| compound | symmetry | theory | remark | min. optical phonon freq. at Γ (imag. as negative) [1/cm] |
|---|---|---|---|---|
| RuAl8 | I4/mmm | PET-OMat-S (machine-learned potential) | - | 106.9 |
| Al3CuCoRh | Amm2, orthorhombic | GGA-PBEsol | - | 85.86 |
| SnNiMn | P63/mmc, hexagonal | GGA-PBEsol | - | 79.47 |
| In2GeTe | I-42d | GGA-PBEsol | - | 37.14 |
| NbTa2C3 | Cmcm, orthorhombic | MACE-MPA-0 (machine-learned potential) | - | 112.8 |
| Nb4GeC2Sb | P-6m2, hexagonal | PET-OMAD-S (machine-learned potential) | - | 86.05 |
| GaInSSe2 | R3m, rhombohedral | vdW-DF2 | - | 30.80 |
| SnRuLi2O6 | Pnn2, orthorhombic | GGA-PBEsol | - | 54.95 |
| ordered Ga0.4Al0.6As | Cm, monoclinic | PET-OMAD-S (machine-learned potential) | - | 66.00 |
| InBN2 | I-42d, tetragonal | SevenNet-0+D3(BJ) (machine-learned potential) | - | 159.6 |
| Ba2Ag6In | P-3m1 | GGA-PBEsol | - | 55.51 |
| SnMoO4 | I41md | PET-OMat-S (machine-learned potential) | not the ground state | 123.9 |
| BeZnS2 | Pmn21 | PET-OMat-S (machine-learned potential) | - | 86.10 |
| Pt3AuZn4 | P4/mmm | GGA-PBEsol | - | 44.46 |
| yttrium fluoroselenide (YSeF) | P4/nmm, tetragonal | GGA-PBEsol | - | 98.53 |
| Cu3Ag2Co | P-3m1, trigonal | EAM (force field) | - | 42.81 |
| ZnIrScY | F-43m, cubic | GGA-PBEsol | - | 81.02 |
| Zn2Pd5Si | Pbam, orthorhombic | PET-OMAD-S (machine-learned potential) | - | 57.55 |
| Ag3Pt | R-3m, rhombohedral | MACE-MPA-0 (machine-learned potential) | - | 43.09 |
| In2Ni6C | Fm-3m, cubic | GGA-PBEsol | - | 93.80 |
| BaIrNiAs2 | I-4m2 | GGA-PBEsol | - | 80.79 |
| Fe2Ge | P-62m, hexagonal | GGA-PBEsol | - | 84.64 |
| Ga2Au2Y | P4/nmm, tetragonal | PET-MAD-S 1.6 (machine-learned potential) | - | 40.25 |
| La2BiS | R-3m | PET-OMat-S (machine-learned potential) | - | 90.05 |
| LuYO4 | Cm | MACE-MPA-0 (machine-learned potential) | - | 105.3 |
| MnAgSe2 | R3m, rhombohedral | r2SCAN meta-GGA | not the ground state | 43.04 |
| Zr3C | R-3m, rhombohedral | GGA-PBEsol | - | 55.63 |
| NaCdAs | F-43m | PET-OMAD-S (machine-learned potential) | - | 128.3 |
| In5Rh4Ir | P4/mmm, tetragonal | MACE-MPA-0 (machine-learned potential) | - | 48.49 |
| AgMg3Ca2 | P63/mmc, hexagonal | GGA-PBEsol | - | 57.64 |
| CuPt6Co5 | Cmmm, orthorhombic | r2SCAN meta-GGA | - | 70.50 |
| Ga2CuHf2 | P4/mbm, tetragonal | PET-OMAD-S (machine-learned potential) | - | 39.82 |